compound  symmetry  case  theory  remark  result
cubic iridium  Fm-3m  unsupported (111) film with a thickness of 4 nm, made, 18 atomic layers, 300 K, current along [1-21]  PBEsol on rescaled r²SCAN geometries  not checked against measurements; a lower magnetic state may have been missed  ballistic conductance per width (Fermi level shifted by -0.2 eV) 86.6 G₀/nm; ballistic conductance per width (Fermi level shifted by -0.1 eV) 87.6 G₀/nm; ballistic conductance per width (Fermi level shifted by +0.1 eV) 85.7 G₀/nm; ballistic conductance per width (Fermi level shifted by +0.2 eV) 86.9 G₀/nm
hexagonal vanadium disilicide  P6222  unsupported (0001) film with a thickness of 0.84 nm, made, 4 atomic layers, 300 K, current along [10-10]  DFT-r2SCAN  not checked against measurements; magnetic here, unlike the bulk, perhaps spuriously  ballistic conductance per width 3.13 G₀/nm; ballistic conductance per cross-sectional area 0.287 ×10¹⁵ S/m²; ratio to the bulk's ballistic conductance per area 0.715; ratio to the bulk's conductivity (at the same constant relaxation time) 1.10; share of the ballistic conductance in the majority spin channel 35 %
TiSi2  Fddd  free-standing 1.07 nm thick (001) film, with a the shortest axis and c the longest, 5 atomic layers, 300 K, current along [100]  DFT-r2SCAN  not checked against measurements; magnetic here, unlike the bulk, perhaps spuriously; functionals differ widely on its moments  ballistic conductance per width 5.91 G₀/nm; ballistic conductance per cross-sectional area 0.430 ×10¹⁵ S/m²; ratio to the bulk's ballistic conductance per area 0.642; ratio to the bulk's conductivity (at the same constant relaxation time) 0.434; share of the ballistic conductance in the majority spin channel 61 %
IrAl  Pm-3m  free-standing 2.33 nm thick (110) film, 11 atomic layers, 300 K, current along [1-10]  DFT-r2SCAN  not checked against measurements  ballistic conductance per width (Fermi level shifted by -0.2 eV) 8.68 G₀/nm; ballistic conductance per width (Fermi level shifted by -0.1 eV) 7.89 G₀/nm; ballistic conductance per width (Fermi level shifted by +0.1 eV) 7.59 G₀/nm; ballistic conductance per width (Fermi level shifted by +0.2 eV) 8.28 G₀/nm
cubic ruthenium aluminide  Pm-3m  unsupported (111) film with a thickness of 0.43 nm, made, 5 atomic layers, both faces Al-terminated, 300 K, current along [10-1]  PBEsol on rescaled r²SCAN geometries  not checked against measurements; functionals differ widely on its moments  ballistic conductance per width (Fermi level shifted by -0.2 eV) 4.69 G₀/nm; ballistic conductance per width (Fermi level shifted by -0.1 eV) 4.30 G₀/nm; ballistic conductance per width (Fermi level shifted by +0.1 eV) 5.29 G₀/nm; ballistic conductance per width (Fermi level shifted by +0.2 eV) 5.69 G₀/nm
cubic rhodium metal  Fm-3m  unsupported (100) film with a thickness of 1.14 nm, made, 6 atomic layers, 300 K, current along [011]  DFT-r2SCAN  not checked against measurements  ballistic conductance per width (Fermi level shifted by -0.2 eV) 27.2 G₀/nm; ballistic conductance per width (Fermi level shifted by -0.1 eV) 27.2 G₀/nm; ballistic conductance per width (Fermi level shifted by +0.1 eV) 26.3 G₀/nm; ballistic conductance per width (Fermi level shifted by +0.2 eV) 26.6 G₀/nm
cubic aluminum  Fm-3m  unsupported (110) film with a thickness of 1.13 nm, made, 8 atomic layers, 300 K, current along [1-10]  DFT-r2SCAN  not checked against measurements  ballistic conductance per width (Fermi level shifted by -0.2 eV) 19.6 G₀/nm; ballistic conductance per width (Fermi level shifted by -0.1 eV) 19.4 G₀/nm; ballistic conductance per width (Fermi level shifted by +0.1 eV) 19.1 G₀/nm; ballistic conductance per width (Fermi level shifted by +0.2 eV) 18.6 G₀/nm
Cu  Fm-3m  free-standing 0.76 nm thick (110) film, 6 atomic layers, 300 K, current along [001]  PBEsol on rescaled r²SCAN geometries  not checked against measurements  ballistic conductance per width (Fermi level shifted by -0.2 eV) 9.76 G₀/nm; ballistic conductance per width (Fermi level shifted by -0.1 eV) 9.97 G₀/nm; ballistic conductance per width (Fermi level shifted by +0.1 eV) 10.3 G₀/nm; ballistic conductance per width (Fermi level shifted by +0.2 eV) 10.0 G₀/nm
CuAl2  I4/mcm  free-standing 1.84 nm thick (110) film, 17 atomic layers, both faces Al-terminated and cut 1.35 Å above the next Al layer, with 4.9 N atoms/nm² adsorbed in an ordered layer on the top face, 300 K, current along [001]  PBEsol on rescaled r²SCAN geometries  not checked against measurements  ballistic conductance per width 13.7 G₀/nm; ballistic conductance per cross-sectional area 0.577 ×10¹⁵ S/m²; ratio to the bulk's ballistic conductance per area 0.505; ratio to the bulk's conductivity (at the same constant relaxation time) 0.314; ratio to the clean film's ballistic conductance (along the same crystal direction) 0.664
tetragonal niobium arsenide  I41md  unsupported (001) film with a thickness of 0.59 nm, made, 4 atomic layers, unlike faces with the top one Nb-terminated, 300 K, current along the more conductive in-plane <100> axis  DFT-r2SCAN  not checked against measurements; magnetic here, unlike the bulk, perhaps spuriously  ballistic conductance per width (Fermi level shifted by -0.2 eV) 4.32 G₀/nm; ballistic conductance per width (Fermi level shifted by -0.1 eV) 3.27 G₀/nm; ballistic conductance per width (Fermi level shifted by +0.1 eV) 2.64 G₀/nm; ballistic conductance per width (Fermi level shifted by +0.2 eV) 2.94 G₀/nm
Ru  P63/mmc  free-standing 1.41 nm thick (10-10) film, 12 atomic layers, both faces Ru-terminated and cut 0.78 Å above the next layer, 300 K, current along [0001]  RPBE on rescaled r²SCAN geometries  not checked against measurements; functionals differ widely on its moments  ballistic conductance per width 19.5 G₀/nm; ballistic conductance per cross-sectional area 1.06 ×10¹⁵ S/m²; ratio to the bulk's ballistic conductance per area 0.643; ratio to the bulk's conductivity (at the same constant relaxation time) 0.367; share of the ballistic conductance in the majority spin channel 55 %
cubic cobalt disilicide  Fm-3m  unsupported (111) film with a thickness of 0.61 nm, made, 6 atomic layers, both faces Si-terminated and cut 0.77 Å above the next Co layer, with 8.2 Cl atoms/nm² adsorbed in an ordered layer on the top face, 300 K, current along [1-21]  DFT-r2SCAN  not checked against measurements  ballistic conductance per width (Fermi level shifted by -0.2 eV) 5.41 G₀/nm; ballistic conductance per width (Fermi level shifted by -0.1 eV) 4.87 G₀/nm; ballistic conductance per width (Fermi level shifted by +0.1 eV) 3.62 G₀/nm; ballistic conductance per width (Fermi level shifted by +0.2 eV) 3.42 G₀/nm
cubic ruthenium monosilicide  Pm-3m  unsupported (110) film with a thickness of 0.41 nm, made, 2 atomic layers, 300 K, current along [001]  PBEsol + non-self-consistent spin-orbit coupling on rescaled r²SCAN geometries  not checked against measurements  ballistic conductance per width (Fermi level shifted by -0.2 eV) 5.43 G₀/nm; ballistic conductance per width (Fermi level shifted by -0.1 eV) 5.23 G₀/nm; ballistic conductance per width (Fermi level shifted by +0.1 eV) 5.08 G₀/nm; ballistic conductance per width (Fermi level shifted by +0.2 eV) 5.05 G₀/nm
cubic tungsten  Im-3m  unsupported (111) film with a thickness of 1.83 nm, made, 20 atomic layers, 300 K, current along [1-21]  PBEsol on rescaled r²SCAN geometries  not checked against measurements  ballistic conductance per width (Fermi level shifted by -0.2 eV) 11.4 G₀/nm; ballistic conductance per width (Fermi level shifted by -0.1 eV) 10.7 G₀/nm; ballistic conductance per width (Fermi level shifted by +0.1 eV) 8.22 G₀/nm; ballistic conductance per width (Fermi level shifted by +0.2 eV) 7.98 G₀/nm
cubic tantalum metal  Im-3m  unsupported (111) film with a thickness of 1.81 nm, made, 19 atomic layers, 300 K, current along [10-1]  RPBE on rescaled r²SCAN geometries  not checked against measurements; functionals differ widely on its moments  ballistic conductance per width 16.9 G₀/nm; ballistic conductance per cross-sectional area 0.714 ×10¹⁵ S/m²; ratio to the bulk's ballistic conductance per area 0.424; ratio to the bulk's conductivity (at the same constant relaxation time) 0.179
cubic scandium trialuminide  Pm-3m  unsupported (110) film with a thickness of 0.43 nm, made, 3 atomic layers, both faces Al-terminated, 300 K, current along [001]  PBEsol on rescaled r²SCAN geometries  not checked against measurements; functionals differ widely on its moments  ballistic conductance per width (Fermi level shifted by -0.2 eV) 3.80 G₀/nm; ballistic conductance per width (Fermi level shifted by -0.1 eV) 4.26 G₀/nm; ballistic conductance per width (Fermi level shifted by +0.1 eV) 4.02 G₀/nm; ballistic conductance per width (Fermi level shifted by +0.2 eV) 3.62 G₀/nm